Formula  Symmetry  System  experimental value  Theory  Result
Zn₃S₂F₂  C2/c  -  -  r²SCAN+rVV10  volume 16.3 Å³/atom
KNa₂Sc₂O₄F  R3̄m  -  -  BEEF-vdW  calculated band gap 3.96 eV
Os3Ge/Os(0001), 285 °C  -  -  -  Ours   (PBE)  d-band centre -1.73 eV; lowest exchange energy with the second layer 1.75 eV; CO adsorption energy -1.90 eV; C-O stretch of atop CO 2005 cm⁻¹
VAs₂  C2/m  -  -  r²SCAN  magnetic moment 0.00 μB/atom
Lu₂Os  I4/mmm  (001) slab  -  GGA-PBE  work function 3.31 eV
In₂Re₃Se₆  C2/c  interstitial hydrogen atom  -  the study of a defect (r²SCAN, against HSE06's band edges)  defect's formation energy in mid-gap, under the growth that favours it 1.31 eV; formation energy of interstitial H⁺ at the valence-band top 0.66 eV
PbGeO3  R-3  -  -  vdW-DF3-opt2  formation energy -1.61 eV/atom
CsSbO₃  R3̄  -  -  rev-vdW-DF2  density 5.30 g/cm³; energy above competing phases -16 meV/atom
Pt₂ZnAl  Fm3̄m  (110) slab  -  r²SCAN  surface energy 1.19 J/m2
Ca2Gd3Pt2Sb  I-42m  -  -  r²SCAN  density 8.25 g/cm³; energy above competing phases 78 meV/atom; cohesive energy 4.76 eV/atom; states at Fermi level 0.60 per eV per atom
BaAl₄  I4/mmm  -  density = 3.54 g/cm³ (X-ray density)  r²SCAN+rVV10  density 3.48 g/cm³; energy above competing phases -104 meV/atom; cohesive energy 3.73 eV/atom; states at Fermi level 0.23 per eV per atom
MoSe2: monolayer MoSe2 with 1 Mo, 1 Ti and 1 H added, structure ae6e63  -  -  -  Ours   (PBEsol)  energy from the start -1.92 eV
Pb₂ZnTeO₆  Fm3̄m  -  -  r²SCAN+rVV10  density 9.22 g/cm³; energy above competing phases 26 meV/atom; cohesive energy 4.11 eV/atom
perovskite CaHfO₃  -  -  -  r²SCAN  density 6.97 g/cm³; energy above competing phases -38 meV/atom; cohesive energy 7.05 eV/atom
LiPt2Al  Fm-3m  (100) surface  -  r²SCAN+rVV10  work function 3.63 eV
ScRe₂SiC  Cmcm  -  -  r²SCAN  magnetic moment 0.00 μB/atom
900 °C-grown AlAs + 45% GaAs alloy (anion share 0.7, Be dopant at 10^19.55 atoms/cm³)  -  -  -  VASP (PBEsol with hybrid band edges)  log10 of the holes per cm³ 19.44; supersaturation -0.132 eV
full-Heusler Co₂ZrSn  -  -  -  GGA-PBE  formation energy -0.39 eV/atom
Mo₂Au₆AlC  Pmm2  -  -  r²SCAN  magnetic moment 0.00 μB/atom
Cu₂Al₂SeS₃  C2  -  -  HSE06+D3  calculated band gap 2.95 eV
Li₃ScBr₆  C2  -  -  HSE  calculated band gap 4.44 eV
NbMoO₂(PO₄)₂  P4  -  -  r²SCAN  density 4.12 g/cm³; energy above competing phases 12 meV/atom; cohesive energy 5.83 eV/atom
BiAl₃O₆  P3̄  (0001) slab  -  r²SCAN+D4  ionization potential 4.67 eV
SrCu₂(BO₃)₂  I4/mcm  -  -  r²SCAN  calculated least direct gap 1.62 eV